First-principles data

Formula, Case, Method, Remark, Internuclear distance r between the attacked titanium and the leaving oxygen [Å], r(Ti_attacked–S_molecule) [Å], S(molecule)–H(transferred) distance [Å], d(O_leaving–H_transferred) [Å]
glassy TiO₂, "reaction Ti-O + H2S → Ti-SH + H-O of one molecule with one Ti-O bond, at one 2.08 Å bond picked for a low transition state and for a low product, with the attacked Ti bonded to 5 O, and the leaving O to 2 Ti at an angle of 143° to the bond, in the product", r2SCAN+rVV10, a learned potential made the glass; other bonds change too; the attacked bond doesn't fully break, 2.31, 2.61, 3.07, 0.99